DFT results

[DFT (r2SCAN)] Sc3Ir2Zn3 [P-62m]: formation energy per atom = -0.62 eV per atom
[DFT (r2SCAN)] Ti3Cu4Zn2 [Cccm]: formation energy per atom = -0.16 eV per atom
[r2SCAN+U+rVV10] Cs2MnCl5 [I4mm]: formation energy per atom = -1.84 eV per atom
[DFT (r2SCAN)] CsRuRhP2 [I-4m2]: formation energy per atom = -0.86 eV per atom
[DFT (r2SCAN)] Ba2(CO3)F2 [Pbcn]: formation energy per atom = -3.09 eV per atom
[r2SCAN+rVV10] ReOF3 [P42/mnm]: formation energy per atom = -2.17 eV per atom
[DFT (r2SCAN)] Zr6CO [R32]: formation energy per atom = -0.99 eV per atom
[r2SCAN+rVV10] Cu3PdCl8 [C2/m]: formation energy per atom = -0.77 eV per atom
[DFT (r2SCAN)] LaZn2Al [Cmcm]: formation energy per atom = -0.43 eV per atom
[DFT (r2SCAN)] BaRh5Sb2 [Immm]: formation energy per atom = -0.39 eV per atom
[DFT (r2SCAN)] Ca2Rh3In [R-3m]: formation energy per atom = -0.52 eV per atom
[r2SCAN+rVV10] FrK4Br5 [Immm]: formation energy per atom = -1.95 eV per atom
[DFT (r2SCAN)] SrPt3Ge [P4/nmm]: formation energy per atom = -0.78 eV per atom
[r2SCAN+rVV10] Cs3Cd2SnCl9 [P-3m1]: formation energy per atom = -1.81 eV per atom
[DFT (r2SCAN)] Ag2Mn2AlS6 [C2/m]: formation energy per atom = -0.73 eV per atom
[DFT (r2SCAN)] Mg3TiTa3N8 [R-3m]: formation energy per atom = -1.30 eV per atom
[DFT (r2SCAN)] Mg3Al2 [P4132]: formation energy per atom = -0.02 eV per atom
[DFT (r2SCAN)] Ba2Au4AlSn3 [P-4m2]: formation energy per atom = -0.64 eV per atom
[DFT (r2SCAN)] LaZn3Al [I4mm]: formation energy per atom = -0.42 eV per atom
[DFT (r2SCAN)] Sr2Au5Al3 [Ibam]: formation energy per atom = -0.67 eV per atom
[DFT (r2SCAN)] YZnF5 [C2/c]: formation energy per atom = -3.61 eV per atom
[DFT (r2SCAN)] Cu3ZnGe [P-1]: formation energy per atom = 0.02 eV per atom
[DFT (r2SCAN)] LaFe2SiB [I4mm]: formation energy per atom = -0.30 eV per atom
[r2SCAN+U] SrLaCuGaO5 [Cm]: formation energy per atom = -2.58 eV per atom
[DFT (r2SCAN)] K2Ac2RhO7 [R-3c]: formation energy per atom = -2.24 eV per atom
[r2SCAN+rVV10] La2MnScSe6 [P21/c]: formation energy per atom = -1.85 eV per atom
[DFT (r2SCAN)] Ag3Sc3AlS8 [R-3m]: formation energy per atom = -1.28 eV per atom
[DFT (r2SCAN)] V2CS [R-3m]: formation energy per atom = -0.79 eV per atom
[DFT (r2SCAN)] Sc3Mg2 [P4/mmm]: formation energy per atom = -0.02 eV per atom
[DFT (r2SCAN)] Ca3Pd3Zn2 [Cmcm]: formation energy per atom = -0.64 eV per atom
[DFT (r2SCAN)] TaCo4Cu [F-43m]: formation energy per atom = 0.00 eV per atom
[DFT (r2SCAN)] Er5Au2Bi [I4/mcm]: formation energy per atom = -0.82 eV per atom